HSE06 run on TaNbO4F2 (space group Imm2, No. 44) finished: theoretical band gap = 3.8 eV
r²SCAN run on Hf2NbAg(110) surface (space group P4/mmm, No. 123), film thickness 4.8 Å finished: mean distance to the nearest neighbour = 2.764 Å, distance between the film's outermost nuclei = 2.417 Å, shortest distance between two atoms = 2.731 Å
r²SCAN run on HfMoAs (space group P-62m, No. 189) finished: formation energy = -0.7 eV per atom
r²SCAN run on Ga6N3As2Sb (space group Cm, No. 8), Ge_Ga (site 4 of 6), 1 out of 18 finished: substitution energy = 0.6 eV